DFT results

[rev-vdW-DF2] graphite (carbon) in P63/mmc, 2D sheet, N = 2 layers: cleavage energy = 0.39 J/m²
[rev-vdW-DF2] AgBiClP in R3m, 2D sheet, N = 3 layers: cleavage energy = 1.15 J/m²